DFT results

r2SCAN+U run on monoclinic NiVO4 (space group C2/m) finished: average QTAIM charge of Ni = 1.53 e, average QTAIM charge of V = 2.34 e, average QTAIM charge of O = -0.97 e
r2SCAN+rVV10 run on monoclinic Ba6Rh2AsI3 (space group C2/m) finished: average QTAIM charge of Ba = 1.24 e, average QTAIM charge of Rh = -1.60 e, average QTAIM charge of As = -1.79 e, average QTAIM charge of I = -0.82 e
r2SCAN+U run on monoclinic Cu3O2F2 (space group P2_1/c) finished: average QTAIM charge of Cu = 1.26 e, average QTAIM charge of O = -1.13 e, average QTAIM charge of F = -0.76 e
r2SCAN+rVV10 run on orthorhombic CsUZrTe5 (space group Pmma) finished: average QTAIM charge of Cs = 0.79 e, average QTAIM charge of U = 1.71 e, average QTAIM charge of Zr = 1.60 e, average QTAIM charge of Te = -0.82 e